Simulation summary

an O vacancy with added F near the interface of amorphous HfO2 on amorphous InGaZn4O7, 0.6 Å into the amorphous InGaZn4O7 from interface 1 / r2SCAN (remark: one site in one model; a nearby site is lower; a lower state of another sort isn't counted; includes a wider rearrangement of the stack; a lower structure may be missing; not checked against measurements) / F binding energy with EF at the valence band edge of a-InGaZn4O7 (free-atom reference, positive = bound) 4.02 eV / Eb(F) at EF = midgap of a-InGaZn4O7 (vs. free F atom, Eb > 0 means bound) 4.69 eV / energy released on binding a free F atom, with the Fermi level at the conduction-band minimum of amorphous InGaZn4O7 5.35 eV